Calculated properties

r²SCAN predicts that a Bi_{Y} center in YAG (Al5Y3O12) (Ia-3d) has a net atomic charge of Bi from Bader analysis, defect charge state +2 of 2.52 e, a net atomic charge of Bi from Bader analysis, defect charge state +1 of 2.22 e and a net atomic charge of Bi from Bader analysis, defect charge state 0 of 2.00 e.